First-principles data

With transition-state theory on r²SCAN+rVV10, we obtain for the reaction O-H* + HfCl4 → O-HfCl3* + HCl at a full inhibitor layer of butylphosphonic acid (bound by BuPO3H2 + OH* → PC4H10O3* + H2O; 1.4 per nm²) on amorphous WO3 with 4.1 OH/nm² (model of the native oxide on W) (lateral cell area 1.46 nm², under 10 Pa of gas) (remark: not checked against measurements; one patch of a glass that a learned potential made; with estimated vibrations) a log10(r_net / s⁻¹) per site at 150 °C, competing reactions neglected of 3.8, a log10(r_net / s⁻¹) per site at 250 °C, competing reactions neglected of 3.5 and a log10(r_net / s⁻¹) per site at 350 °C, competing reactions neglected of 2.9. With transition-state theory on optB88-vdW//r²SCAN+rVV10, we obtain for tricarbonyl(trimethylenemethane)ruthenium adsorbed on a full inhibitor layer of 1-hexene (bound by BuCHCH2 → C6H11* + ½ H2; 2.7 per nm²) on clean (111) facet of Cu (lateral cell area 1.48 nm², under 10 Pa of gas) (remark: not checked against measurements; with estimated vibrations) a lg θeq for molecular adsorption at 250 °C, with no reactions considered of -5.7. With transition-state theory on rev-vdW-DF2//r²SCAN+rVV10, we obtain for the reaction Ru(EtCp)2 → Ru(EtCp)* + EtCp* (with further changes of bonds; Ru(EtCp)2 = bis(ethylcyclopentadienyl)ruthenium) on Ge(100) (2×1) reconstructed surface with every dimer atom capped by one H (lateral cell area 1.28 nm², under 10 Pa of gas) (remark: this method missed its lab check on sticking probabilities; a lower path may exist; other bonds change too; with estimated vibrations) a decadic logarithm of the rate coefficient in s⁻¹ for reaction out of the adsorbed state at 250 °C of -14.9. With transition-state theory on rev-vdW-DF2//r²SCAN+rVV10, we obtain for the reaction Ru(EtCp)* + H2 → RuH(EtCp)* + H* (with that H on an atom that held the fragment) on amorphous MoO3 with 4.1 OH per nm² (a model of molybdenum's native oxide), carrying the product of O-H* + Ru(EtCp)(dmpd) → O-Ru(EtCp)* + Hdmpd (lateral cell area 1.46 nm², under 10 Pa of gas) (remark: not checked against measurements; from a constrained structure, not a true saddle; one patch of a glass that a learned potential made; the precursor's own reaction is doubtful; the product can fall back, so it assumes a further step that takes 1 s; with estimated vibrations) a log10(r_net / s⁻¹) per site at 150 °C, competing reactions neglected of -9.8, a log10(r_net / s⁻¹) per site at 250 °C, competing reactions neglected of -9.9, a log10(r_net / s⁻¹) per site at 350 °C, competing reactions neglected of -9.9 and a log10(r_net / s⁻¹) per site at 450 °C, competing reactions neglected of -10.0. With rev-vdW-DF2//r²SCAN+rVV10, we obtain for the reaction HfCl4 → HfCl4* (between the inhibitors) at a full inhibitor layer of 3-hexyne (bound by hexyne + H* → C6H11*; 2.8 per nm²) on Cu2O(100) model of the Cu native oxide, with 5.6 bridging OH sites per nm² (cell footprint 1.43 nm²) (remark: not checked against measurements; a lower path may exist; the top may be a constrained point on the way into the layer) a TS energy relative to separated reactants of 0.11 eV and an activation energy from the adsorbed state of 0.94 eV. With transition-state theory on r²SCAN+rVV10, we obtain for HfCl4 adsorbed on a full inhibitor layer of octylphosphonic acid (bound by OctPO3H2 + NH2* → PC8H18O3* + NH3; 4.3 per nm²) on a-Si3N4 slab terminated by NH2 (4.3 nm⁻²) and NH (4.3 nm⁻²) (lateral cell area 1.16 nm², under 10 Pa of gas) (remark: not checked against measurements; one patch of a glass that a learned potential made; the slab has a lower form; with estimated vibrations) a lg θeq for molecular adsorption at 250 °C, with no reactions considered of -9.3. Calculations on the reaction O-H* + Hf(MeCp)2Me(OMe) → O-Hf(MeCp)2(OMe)* + CH4 (Hf(MeCp)2Me(OMe) = methoxo(methyl)bis(methylcyclopentadienyl)hafnium) on amorphous Si2N2O (1.7 NH2/nm², 3.4 OH/nm², 3.4 NH/nm²) (cell footprint 1.18 nm²) with rev-vdW-DF2//r²SCAN+rVV10 (remark: not checked against measurements; its edge-sharing tetrahedra may be unusually reactive; one patch of a glass that a learned potential made; the slab has a lower form) yield a reaction energy from the separated reactants to the adsorbed products of -2.26 eV, an overall reaction energy, separated reactants to separated products of -2.08 eV, a reaction energy including product desorption, relative to the separated reactants, with the surface annealed of -2.29 eV and an energy required to desorb the gaseous product of 0.18 eV. Calculations on the reaction C2H3O2* → C2H3O* + O* at a full inhibitor layer of acetic acid (bound by AcOH → C2H3O2* + ½ H2; 7.6 per nm²) on clean (0001) facet of Ru (cell footprint 1.57 nm²) with transition-state theory on optB88-vdW//r²SCAN+rVV10 (remark: r2SCAN+rVV10 missed its lab check on layers' densities and losses; faster ways of decomposing weren't searched; other bonds change too; the product can fall back, so it assumes a further step that takes 1 s; the products may lie far above their lowest places; with estimated vibrations) yield a log10(r_net / s⁻¹) per site at 150 °C, competing reactions neglected of -23.3, a log10(r_net / s⁻¹) per site at 250 °C, competing reactions neglected of -18.8, a log10(r_net / s⁻¹) per site at 350 °C, competing reactions neglected of -15.8 and a log10(r_net / s⁻¹) per site at 450 °C, competing reactions neglected of -13.7. Calculations on the reaction Ru(acac)2(CO)2 → C12H13O6Ru* + H* (by C-H scission, with the H going to the surface's N; Ru(acac)2(CO)2 = bis(acetylacetonato)dicarbonylruthenium) at a full inhibitor layer of bis(dimethylamino)dimethylsilane (bound by SiMe2(NMe2)2 → SiC4H12N* + C2H6N*; 1.1 per nm²), less one molecule per cell, on pristine TiN(100) (cell footprint 1.78 nm²) with r²SCAN+rVV10 yield a QTAIM charge of the reacting Ti atom at the transition state of 1.84 e, a QTAIM charge of the reacting N atom at the transition state of -1.73 e, a QTAIM charge of the reacting C atom at the transition state of -0.22 e and a QTAIM charge of the reacting H atom at the transition state of 0.34 e. Calculations on the reaction [C5H7O2]* + TiCl4 → Cl* + [C5H7O2]TiCl3* at a full inhibitor layer of acetylacetone (enol) (bound by Hacac + OH* → C5H7O2* + H2O; 2.0 per nm²), less one molecule per cell, on a-TiO2 slab with 4.1 surface OH per nm² (lateral cell area 1.46 nm², under 10 Pa of gas) with transition-state theory on optB88-vdW//r²SCAN+rVV10 (remark: not checked against measurements; from a constrained structure, not a true saddle; one patch of a glass that a learned potential made; the product can fall back, so it assumes a further step that takes 1 s; with estimated vibrations) yield a log10(r_net / s⁻¹) per site at 150 °C, competing reactions neglected of -7.9, a log10(r_net / s⁻¹) per site at 250 °C, competing reactions neglected of -8.9 and a log10(r_net / s⁻¹) per site at 350 °C, competing reactions neglected of -9.6. Calculations on the reaction O-H* + HfCp(OMe)3 → O-Hf(OMe)3* + CpH (HfCp(OMe)3 = (cyclopentadienyl)trimethoxohafnium) at a full inhibitor layer of acetic acid (bound by AcOH + OH* → C2H3O2* + H2O; 6.7 per nm²), less one molecule per cell, on a-HfO2 slab with 6.7 surface OH per nm² (cell footprint 1.19 nm²) with ωB97M-V//r²SCAN+rVV10 (remark: not checked against measurements; a surface atom is drawn up, over an unknown barrier; one patch of a glass that a learned potential made) yield a reaction energy from the separated reactants to the adsorbed products of -0.60 eV and an overall reaction energy, separated reactants to separated products of -0.44 eV. Calculations on the reaction RuCp2 → Ru(C5H5)* + C5H5* (RuCp2 = bis(cyclopentadienyl)ruthenium) on bare amorphous Al2O3 (1.11 nm² cell) with ωB97M-V//r²SCAN+rVV10 (remark: r2SCAN+rVV10 missed its lab check on barriers; a lower path may exist; includes a rearrangement of the surface; one patch of a glass that a learned potential made) yield an activation energy from the adsorbed state of 2.87 eV. Calculations on the reaction MoO2Cl2 → MoO2Cl2* (between the inhibitors) at a full inhibitor layer of CF3C2H4SH (bound by CF3C2H4SH → C3H4SF3* + ½ H2; 5.9 per nm²) on clean (110) facet of Mo (lateral cell area 1.54 nm², under 10 Pa of gas) with transition-state theory on r²SCAN+rVV10 (remark: not checked against measurements; from a constrained structure, not a true saddle; the inhibitors move aside, over an unknown barrier; the top may be a constrained point on the way into the layer; with estimated vibrations) yield a log10 of the attempt frequency for reaction from the adsorbed state in s⁻¹ at 400 °C of 12.2 and a decadic logarithm of the rate coefficient in s⁻¹ for reaction out of the adsorbed state at 400 °C of -10.6. With r²SCAN+rVV10, we obtain for the reaction O-[C10H23Si]* + MoO2Cl2 → O-MoOCl2(O[C10H23Si])* at a full inhibitor layer of (dimethylamino)dimethyl(octyl)silane (bound by SiMe2(nOct)(NMe2) + H* → SiC10H23* + C2H7N; 2.8 per nm²) on a-SiO2 slab with 4.1 surface OH per nm² (cell footprint 1.45 nm²) (remark: an unconfirmed saddle; one patch of a glass that a learned potential made; the slab has a lower form) a reacting Si-O distance at the transition state (shorter of two) of 1.90 angstrom, a longer reacting Si-O distance at the transition state of 2.07 angstrom and a r‡(Mo–O) for the reacting atoms of 2.18 angstrom. Calculations on the reaction O-H* + Hf(OtBu)4 → O-Hf(OtBu)3* + tBuOH (Hf(OtBu)4 = tetrakis(tert-butoxo)hafnium) on (0001)-oriented 4H-SiC whose topmost Si atoms each carry one OH (lateral cell area 1.80 nm², under 10 Pa of gas) with transition-state theory on optB88-vdW//r²SCAN+rVV10 (remark: r2SCAN+rVV10 missed its lab check on sticking probabilities; on the hexagonally stacked one of this polytype's two terraces) yield an Arrhenius activation energy referenced to the adsorbed state at 250 °C of 0.39 eV, a decadic logarithm of the rate coefficient in s⁻¹ for reaction out of the adsorbed state at 250 °C of 4.6, a log10 of the reverse rate constant in s⁻¹ at 250 °C of 4.2 and a log10 of the reaction probability at 250 °C of -5.2. With HSE06-D3(BJ)//r²SCAN+rVV10, we obtain for bis(ethylcyclopentadienyl)ruthenium adsorbed on a full inhibitor layer of butanethiol (bound by BuSH + OH* → C4H9S* + H2O; 5.5 per nm²) on hydroxylated (0001) surface of wurtzite ZnO with 5.6 bridging OH groups per nm² (cell footprint 1.44 nm²) (remark: not checked against measurements; the polar slab has an unscreened field) a molecular adsorption energy (negative if bound) of -0.49 eV. With transition-state theory on rev-vdW-DF2//r²SCAN+rVV10, we obtain for HfCl4 adsorbed on a full inhibitor layer of pyridine (bound by pyridine → C5H4N* + ½ H2; 4.2 per nm²), less one molecule per cell, on clean (111) facet of Pt (cell footprint 1.67 nm²) (remark: not checked against measurements; it binds more strongly between the inhibitors; rates may be too high at low temperature; with estimated vibrations) a kB T² d ln k_des/dT for molecular desorption at 250 °C of 0.63 eV, a common logarithm of k_des in s⁻¹ for the molecularly adsorbed species leaving intact at 150 °C of 9.7, a common logarithm of k_des in s⁻¹ for the molecularly adsorbed species leaving intact at 250 °C of 11.1 and a common logarithm of k_des in s⁻¹ for the molecularly adsorbed species leaving intact at 350 °C of 12.1. With transition-state theory on optB88-vdW//r²SCAN+rVV10, we obtain for the reaction Ru(tmm)(CO)3 → Ru(tmm)(CO)2* + CO (Ru(tmm)(CO)3 = tricarbonyl(trimethylenemethane)ruthenium) at a full inhibitor layer of butylphosphonic acid (bound by BuPO3H2 → PC4H10O3* + H*; 2.8 per nm²), less one molecule per cell, on wurtzite-structure (B4) CoO(0001) with 5.7 bridging OH per nm², standing in for the native oxide of cobalt (lateral cell area 1.40 nm², under 10 Pa of gas) (remark: not checked against measurements; an unconfirmed saddle; this method nearly closes the oxide's gap; with estimated vibrations) an Arrhenius activation energy referenced to the adsorbed state at 250 °C of 1.86 eV, a decadic logarithm of the rate coefficient in s⁻¹ for reaction out of the adsorbed state at 250 °C of -4.7 and a log10 of the reaction probability at 250 °C of -11.7. Calculations on the initial uptake of (1,3-cyclohexadiene)(p-cymene)ruthenium with no inhibitor on a-MoO3 vs. a-SiO2 substrate pair (the former modeling Mo native oxide with 4.1 OH/nm², the latter with 4.1 OH/nm²) (precursor partial pressure 10 Pa) with transition-state theory on rev-vdW-DF2//r²SCAN+rVV10 (no better than guessing on published processes) (remark: this method missed its lab check on sticking probabilities; first steps on ideal surfaces, not a film's selectivity; one patch of a glass that a learned potential made; the limits are for a further step that takes 1 s or no time; the slab has a lower form; this approach missed its lab check on selectivity; uptake on SiO2 may be too low; uptake on oxidised Mo is rough) yield a lower limit of log10 of the uptake rate on oxidised Mo over that on SiO2 at 150 °C of -5.8, a lower limit of log10 of the uptake rate on oxidised Mo over that on SiO2 at 250 °C of -5.0, a lower limit of log10 of the uptake rate on oxidised Mo over that on SiO2 at 350 °C of -4.0, an upper limit of the common logarithm of the ratio of the uptake rate on oxidized molybdenum to that on SiO2 at 150 °C of 9.8, an upper limit of the common logarithm of the ratio of the uptake rate on oxidized molybdenum to that on SiO2 at 250 °C of 8.2 and an upper limit of the common logarithm of the ratio of the uptake rate on oxidized molybdenum to that on SiO2 at 350 °C of 8.4. Calculations on the reaction RuH(chd)(CO)2* + H2 → RuH2(CO)2(chd·H)* on Si(100)-(2×1), with one H on each dimer atom, carrying the product of Ru(chd)(CO)3 → Ru(chd)(CO)2* + CO (cell footprint 1.18 nm²) with rev-vdW-DF2//r²SCAN+rVV10 (remark: not checked against measurements; other bonds change too) yield a reaction energy from the separated reactants to the adsorbed products of 0.48 eV.